Simulation summary

| Crystal | System | Functional | Remark | Result |
|---|---|---|---|---|
| initially bare Si(100), with buckled dimers (p(2×2)), after adsorbing 6.8 Cl per nm² | reaction Cl(g) → Cl(surface), 1.18 nm² cell | r2SCAN+rVV10 | this method missed its lab check on metals | mean reaction energy between zero coverage and this coverage -4.16 eV |
| cod adsorbed on Pt(111) | cod: 1,5-cyclooctadiene | rev-vdW-DF2 | this method missed its lab check | adsorbate binding energy (negative = attractive) -2.21 eV; E_form using CH₄ gas and H₂ gas as references 5.98 eV |
| gas-phase dissociative electron attachment e⁻ + GeH2Et2 → GeHEt2 + H⁻ | - | PBE0-D3(BJ)//ωB97X-D3(BJ) | not checked against measurements | 0 K thermochemical threshold energy 2.88 eV |
| atomistic model 2 of SiO₂ on the (001) surface of silicon | Si atom (bonded to 2 O at 1.65 to 1.67 Å and 2 Si at 2.33 to 2.45 Å; 4.3 Å from the defect's centre; 0.4 Å into the amorphous SiO2 from the interface) at interstitial H (charge -1; 3.1 Å into the Si from the interface) in a stack | PBEsol ΔSCF on HSE06 geometries | atoms' shifts narrowly missed their lab check; one small model of the interface; the frozen core made Si's shifts 12% too large in test molecules; includes this model's interface dipole | Si 2p core-level shift relative to the mean binding energy inside defect-free Si 1.41 eV; initial-state component of the Si 2p binding-energy shift, referenced to the average peak position inside the pristine silicon 0.72 eV; final-state shift ΔE_FS(Si 2p) from the mean line inside defect-free Si 0.69 eV |
| gas-phase dissociative electron attachment e⁻ + Zr(iPr)Cl3 → ZrCl3⁻ + iPr | - | ωB97M-V//ωB97X-D3(BJ) | not checked against measurements; a ground state's spin is unsure | 0 K thermochemical threshold energy 1.23 eV |
| gas-phase dissociative electron attachment e⁻ + HfCp2H2 → HfCp2H + H⁻ | - | ωB97M-V//ωB97X-D3(BJ) | not checked against measurements | 0 K thermochemical threshold energy 2.40 eV |
| gas-phase reaction Si(NMe2)2 → Si(NMe2) + NMe2 | - | a collision-limit estimate on CCSD(T)//PBE0-D3(BJ) | not checked against measurements | log10 of the upper-bound first-order rate constant (s⁻¹) in the high-pressure limit at 200 °C -18.7; log10 of the upper-bound first-order rate constant (s⁻¹) in the high-pressure limit at 300 °C -12.0; log10 of the upper-bound first-order rate constant (s⁻¹) in the high-pressure limit at 400 °C -7.4 |
| amorphous InGaZnO4 | O atom (bonded to 4 Zn; 2.00 Å from the defect) at interstitial H (charge +1; as a hydroxyl; nearest metals Zn at 2.3 Å, In at 2.5 Å, Zn at 2.6 Å, Ga at 2.6 Å and Zn at 2.8 Å) | HSE06 on r2SCAN geometries | such values missed their lab check; a learned potential made the glass; the sign means little, as η is near 1 | oxygen-17 quadrupolar coupling C_Q -2.50 MHz |
| β-Ga2O3 (C2/m) with Al on 4.17% of the Ga sites (1.6×10²¹ cm⁻³) | periodic array of neutral dopants, site beside 6 O, at the undoped r2SCAN lattice, site symmetry m, no spin-orbit coupling | r2SCAN | not checked against measurements; another form is close in energy, and other methods may prefer it | doping-induced valence band edge shift (aligned at the host cores) 0.019 eV; remaining spectral weight at the top of the valence band 99 %; projection of the VBM state onto Al 0.0 %; change in CBM energy due to doping, with the host atom cores as reference 0.045 eV; unfolded weight at the conduction band edge E_c 100 %; Al-projected weight of the conduction-band edge 1.0 % |
| monoclinic hafnia | Al_Hf center, spin magnetic moments of 1 and 0 μB in charge states 0 and -1, respectively | HSE06 | the same atoms are lower as another defect; from an extrapolated curve; such values missed their lab check | structural relaxation energy of the q = 0 state from the atomic positions of the q = -1 state 1.08 eV; Huang-Rhys parameter for charge state 0, from the relaxed geometry of charge state -1 32 |
| wurtzite ZnO | (0001) film at +2% biaxial strain, uniform polarization reversal through the layered hexagonal structure | r2SCAN+rVV10 | - | spontaneous polarisation along c, taken as half the switched charge 76.7 μC/cm²; mean anion–cation relative displacement 1.109 Å; effective charge per anion over the polarization reversal path -2.05 e |
| β-Si₃N₄(0001) with NH₂ and NH coverages of 6.0 and 6.0 nm⁻² | etch step (*N)2(*NH)Zr(NH2) + HCl(g) → (*N)2(*NH)ZrCl + NH3(g) (HCl replacing NH2; Zr in place of the reacting Si atom; the site also has a dative bond to *NH), periodic slab with a lateral area of 1.50 nm² | HSE06-D3(BJ)//r2SCAN+rVV10 with a ωB97M-V cluster correction | r2SCAN+rVV10 missed its lab check on barriers; a barrierless path may exist; a higher saddle may lie on the way; the saddle covers only a later part of the step; the saddle covers only part of the step; the saddle may be that of another motion | backward activation energy E_a,b (adsorbed products as reference) 0.28 eV |
| oxygen-vacancy–hydrogen complex near the interface of an amorphous Al₂O₃ film on amorphous InGaZnO₄ | 0.6 Å into the a-Al₂O₃ from interface 1 | HSE06 | one site in one model; a lower structure may be missing; the passivant doesn't stay bonded at the defect; its depth differs with its charge; not checked against measurements | H binding energy relative to interstitial H 5.2 Å into a-Al₂O₃, positive if bound, E_F at the VBM of a-InGaZnO₄ 0.17 eV; binding energy versus interstitial H 5.2 Å into amorphous Al₂O₃, positive if bound, E_F at the center of the a-InGaZnO₄ band gap 0.17 eV; H binding energy relative to interstitial H 5.2 Å into a-Al₂O₃, positive if bound, E_F at the CBM of a-InGaZnO₄ 0.17 eV |
| the reaction SiCl2CH3* → CH3* + SiCl2* on Ni/Si-terminated NiSi(111) | - | harmonic transition-state theory on optB88-vdW//rev-vdW-DF2 | the same calculation in rev-vdW-DF2 missed its lab check on barriers | log10(k_1/s⁻¹), forward step, T = 200 °C 1.4; log10(k_1/s⁻¹), forward step, T = 300 °C 3.3; log10(k_1/s⁻¹), forward step, T = 400 °C 4.7; log10 of the reverse rate constant in s⁻¹ at 300 °C, per site at unit coverages -0.3 |
| amorphous TiO2 with 4.1 OH per nm² | reaction O-H* + MoO2(acac)2 → O-MoO(OH)(acac)2* (MoO2(acac)2 = bis(acetylacetonato)dioxomolybdenum), 1.46 nm² cell, gas at 10 Pa | transition-state theory on optB88-vdW//r2SCAN+rVV10 | r2SCAN+rVV10 missed its lab check on sticking probabilities; a higher saddle may lie on the way; a lower path may exist; a lower, reacted state exists; one patch of a glass that a learned potential made; the product can fall back, so it assumes a further step that takes 1 s; with estimated vibrations | log10(net TOF / s⁻¹) at 150 °C, without competing reactions -6.7; log10(net TOF / s⁻¹) at 250 °C, without competing reactions -5.8; log10(net TOF / s⁻¹) at 350 °C, without competing reactions -7.1; log10(net TOF / s⁻¹) at 450 °C, without competing reactions -8.5 |
| amorphous oxide of In and Ga in the atomic ratio 3:1 | In atom (bonded to 5 O; 3.02 Å from the defect) at an O vacancy holding two H (charge 0; as two H on metals; the missing O was bonded to 1 In and 2 Ga; nearest metals Ga at 1.9 Å, Ga at 2.0 Å, In at 2.3 Å, In at 3.2 Å and Ga at 3.2 Å) | LAK on r2SCAN geometries | such values missed their lab check, which had only other elements; a learned potential made the glass; the sign means little, as η is near 1 | C_Q(¹¹⁵In) 186 MHz |